Simulation summary

1. 3R-molybdenum disulfide [R3m, #160], Taᵢ: DD-RSH-CAM (remark: this charge state isn't settled) nearest-neighbor Ta-S distance (charge state -1) 2.34 Å
2. wurtzite cadmium sulfide, Ta_Cd: DD-RSH-CAM nearest-neighbor Ta-S distance (charge state +3) 2.29 Å, Ta off-site displacement, q = +3 0.02 Å, nearest-neighbor Ta-S distance (charge state +2) 2.35 Å, Ta off-site displacement, q = +2 0.03 Å